The reaction N-AlEt2* + NH3 → N-AlEt(NH2)* + C2H6 (co-reactant's ligand exchange; following N-H* + AlEt3 → N-AlEt2* + C2H6; the grafted Al is bonded to one N and one NH2 of the surface) on AlN(10-10) surface terminated by one NH2 per top-layer Al and one H per top-layer N (cell cross-section 0.93 nm² parallel to the surface) was studied in transition-state theory on ωB97M-V//r2SCAN+rVV10 (remark: r2SCAN+rVV10 missed its lab check on barriers; a higher saddle may lie on the way), where its base-10 logarithm of the rate constant (s⁻¹) at 300 °C, with the adsorbed state as the initial state equals -1.0 and its base-10 logarithm of the rate constant (s⁻¹) at 400 °C, with the adsorbed state as the initial state equals 0.9. an isolated pair of neutral P and Ir atoms (lowest electronic state found, relative to the separate atoms) was studied in scalar-relativistic Hartree-Fock (remark: not checked against measurements; lacks spin-orbit coupling, which matters here), where its pair interaction energy at an interatomic distance of 1.5 Å equals 10.10 eV, its pair interaction energy at an interatomic distance of 1.6 Å equals 5.490 eV, its pair interaction energy at an interatomic distance of 1.8 Å equals 1.284 eV and its pair interaction energy at an interatomic distance of 2 Å equals -0.303 eV. Within r2SCAN, missing O atom with F added, near the boundary of amorphous SiO2 on amorphous InGaZnO4 (model 2) (a-SiO2 side of interface 1, d = 5.7 Å) (remark: one site in one model; not checked against measurements) is found to have a F dissociation energy to interstitial F 5.4 Å into a-SiO2, EF at the VBM of a-InGaZnO4 of 3.52 eV, an Eb (positive if bound) vs. interstitial F 5.4 Å into amorphous SiO2, EF at mid-gap of amorphous InGaZnO4 of 4.28 eV and a F binding energy relative to interstitial F 5.4 Å into a-SiO2, positive if bound, EF at the CBM of a-InGaZnO4 of 3.23 eV. Within r2SCAN, wurtzite Al0.67Sc0.33N with Zn on 2.08% of the cation sites and Ti on 2.08% of the cation sites (stress-free, one quasi-random Al30Sc16TiZnN48 cell) (remark: not checked against measurements) is found to have a unit-cell parameter a of 3.273 angstrom and a c-axis lattice parameter of 5.010 angstrom. SrCd (Pm-3m) (r2SCAN structure) was studied in LAK, where its product of bulk resistivity and electron mean free path, ρ₀λ, for constant mean free path equals 13.6 ×10⁻¹⁶ Ω m². the gas-phase dissociation W(CO)5(CNMe) → W(CO)5 + CNMe (CNMe: methyl isocyanide) was studied in ωB97M-V//ωB97X-D3(BJ) (remark: not checked against measurements), where its bond strength (BDE, 0 K) equals 2.11 eV. Within r2SCAN+rVV10, the reaction [C6H5N]H* + AlEt3 → [C6H5N]AlEt2* + C2H6 (AlEt3 = triethylaluminium) at a full inhibitor layer of aniline (bound by aniline → C6H6N* + ½ H2; 1.9 per nm²) on pristine Ru(0001) (cell footprint 1.57 nm²) (remark: not checked against measurements) is found to have an adsorbed-product state energy with respect to the isolated reactants of -1.88 eV and a reaction energy including product desorption, relative to the separated reactants of -2.56 eV. Ta_Ge in α-GeTe (R3m, no. 160) was studied in r2SCAN+rVV10 (remark: this charge state isn't settled), where its nearest-neighbour Ta–Ge distance, charge state -1 equals 2.67 angstrom and its Ta off-site displacement, q = -1 equals 2.82 angstrom.